MoB-type WB was studied in PBEsol (remark: not checked against measurements), where its electron-phonon coupling constant λ equals 0.456, its λ_tr (∥ a) equals 0.520, its λ_tr along the c axis equals 0.439 and its logarithmic mean phonon energy, ω_log equals 24.2 meV.
LuAlSi (Cmcm, orthorhombic) was studied in PBEsol (remark: not checked against measurements), where its electron-phonon coupling constant λ equals 0.272, its λ_tr (∥ a) equals 0.282, its electron–phonon transport coupling parameter λ_tr for current along b equals 0.272, its λ_tr along the c axis equals 0.259 and its logarithmic mean phonon energy, ω_log equals 20.4 meV.
Within RPBE, Lu2Au2In (P4/mbm) (remark: not checked against measurements; the phonons aren't converged; the lattice has imaginary phonons at 295 K in one or more functionals) is found to have an electron-phonon coupling constant λ of 0.507, a λ_tr (∥ a) of 0.524, a λ_tr along the c axis of 0.684 and a logarithmic mean phonon energy, ω_log of 6.21 meV.